Computed values

YCo4B in P6/mmm by r²SCAN → shear modulus 77 GPa, Young's modulus 200 GPa
Co5SiB2(213) surface in I4/mcm, no. 140 by r²SCAN → surface energy 2.4 J/m2
Hf6NiAl2 in Ama2, no. 40 by r2SCAN+DMFT at 600 K with a fixed double counting, paramagnetic → paramagnet's gap by DMFT 0.0 eV, mass enhancement by DMFT 1.01, electronic heat capacity coefficient γ by DMFT, per formula unit 17.0 mJ/(mol K²), largest instantaneous local moment along one axis by DMFT 1.04 μB, paramagnet's largest lasting local moment along one axis by DMFT 0.02 μB
LaPrMn4Si4 in P4/mmm, no. 123 by r²SCAN → shear modulus 69 GPa, Young's modulus 164 GPa